ωB97M-V//ωB97X-D3(BJ) gives the gas-phase dissociation ZnEt2(py)⁺ → ZnEt2 + pyridine⁺ (py: pyridine) (remark: not checked against measurements) a dissociation energy at 0 K of 2.64 eV.
ωB97M-V//ωB97X-D3(BJ) predicts that the gas-phase dissociation Ta(OMe)4⁻ → Ta(OMe)3⁻ + OCH3 (remark: not checked against measurements) has a dissociation energy at 0 K of 4.89 eV.
ωB97M-V//ωB97X-D3(BJ) predicts that the gas-phase dissociation CHF2CH2⁻ (in loosely held pieces) → CH2=CF2 + H⁻ (parent molecule: 2,2-difluoroethyl radical) (remark: not checked against measurements) has a dissociation energy at 0 K of 2.61 eV.
ωB97M-V//ωB97X-D3(BJ) gives the gas-phase dissociation Se(iPr)⁺ → Se⁺ + iPr (remark: not checked against measurements) a dissociation energy at 0 K of 3.71 eV.
ωB97M-V//ωB97X-D3(BJ) predicts that the gas-phase dissociation LaCl3(NHMe2)⁺ (in loosely held pieces) → LaCl3⁺ + HNMe2 (remark: not checked against measurements) has a dissociation energy at 0 K of 2.71 eV.
ωB97M-V//ωB97X-D3(BJ) gives the gas-phase dissociation tBuSH⁺ → (CH3)2CSH⁺ + CH3 (parent molecule: tert-butanethiol) (remark: not checked against measurements) a dissociation energy at 0 K of 0.97 eV.
ωB97M-V//ωB97X-D3(BJ) predicts that the gas-phase dissociation VCl3(OEt)⁺ → VCl2(OEt) + Cl⁺ (remark: not checked against measurements) has a dissociation energy at 0 K of 7.24 eV.
ωB97M-V//ωB97X-D3(BJ) gives the gas-phase dissociation SiCl2(PMe3)⁺ → SiCl2⁺ + PMe3 (remark: not checked against measurements) a dissociation energy at 0 K of 3.49 eV.
ωB97M-V//ωB97X-D3(BJ) gives the gas-phase fragmentation reaction [Mo(PF3)5]⁺ → [PF3]⁺ + Mo(PF3)4 (remark: not checked against measurements) a dissociation energy at 0 K of 4.77 eV.
ωB97M-V//ωB97X-D3(BJ) gives the gas-phase reaction WF5(NCO)⁻ → WF5⁻ + NCO (remark: not checked against measurements; far from the other functionals) a dissociation energy at 0 K of 4.65 eV.
ωB97M-V//ωB97X-D3(BJ) gives the gas-phase dissociation BF3(OH2)⁺ (in loosely held pieces) → BF2(OH2) + F⁺ (remark: not checked against measurements) a dissociation energy at 0 K of 12.75 eV.
ωB97M-V//ωB97X-D3(BJ) predicts that the gas-phase dissociation SnBr3I⁻ → SnBr2I + Br⁻ (remark: not checked against measurements) has a dissociation energy at 0 K of 2.27 eV.
ωB97M-V//ωB97X-D3(BJ) predicts that the gas-phase dissociation BH(OEt)⁻ → BH + OEt⁻ (remark: not checked against measurements) has a dissociation energy at 0 K of 3.59 eV.
ωB97M-V//ωB97X-D3(BJ) predicts that the gas-phase dissociation SnH2F⁺ → SnH2⁺ (as loosely held pieces) + F (remark: not checked against measurements) has a dissociation energy at 0 K of 3.54 eV.
ωB97M-V//ωB97X-D3(BJ) gives the gas-phase dissociation AlMe(SiMe3)⁺ → AlMe⁺ + SiMe3 (remark: not checked against measurements) a dissociation energy at 0 K of 3.51 eV.
ωB97M-V//ωB97X-D3(BJ) gives the gas-phase dissociation ZrCl3(NHtBu)⁺ → ZrCl3 + NHtBu⁺ (rearranged) (remark: not checked against measurements) a dissociation energy at 0 K of 0.29 eV.
ωB97M-V//ωB97X-D3(BJ) gives gas-phase bond cleavage in OsI2⁻ yielding OsI + I⁻ (remark: not checked against measurements; includes a large, rough spin-orbit shift) a dissociation energy at 0 K of 2.86 eV.
ωB97M-V//ωB97X-D3(BJ) gives the gas-phase dissociation Ir(EtCp)(CO)⁺ → Ir(EtCp) + CO⁺ (remark: not checked against measurements) a dissociation energy at 0 K of 10.35 eV.
ωB97M-V//ωB97X-D3(BJ) gives the gas-phase fragmentation of AsBr3⁺ to Br⁺ and neutral AsBr2 (remark: not checked against measurements) a dissociation energy at 0 K of 4.39 eV.
ωB97M-V//ωB97X-D3(BJ) predicts that the gas-phase fragmentation [Rh(SiH3)(CO)4]⁺ → [Rh(SiH3)(CO)3]⁺ + CO (remark: not checked against measurements; far from the other functionals) has a dissociation energy at 0 K of 0.91 eV.
ωB97M-V//ωB97X-D3(BJ) gives the gas-phase dissociation Hf(CH2tBu)Cl3⁺ (rearranged) → HfCl3 + CH2tBu⁺ (rearranged) (remark: not checked against measurements) a dissociation energy at 0 K of 0.87 eV.
ωB97M-V//ωB97X-D3(BJ) predicts that the gas-phase dissociation SiMe3(NHtBu)⁺ → SiMe3 + NHtBu⁺ (rearranged) (remark: not checked against measurements) has a dissociation energy at 0 K of 1.51 eV.
ωB97M-V//ωB97X-D3(BJ) predicts that the gas-phase dissociation Ru(PhEt)(cod)⁺ → Ru(cod) + PhEt⁺ (PhEt: ethylbenzene, cod: 1,5-cyclooctadiene) (remark: not checked against measurements) has a dissociation energy at 0 K of 5.23 eV.
ωB97M-V//ωB97X-D3(BJ) predicts that the gas-phase dissociation XeF3⁻ → XeF2⁻ + F (remark: not checked against measurements) has a dissociation energy at 0 K of 1.73 eV.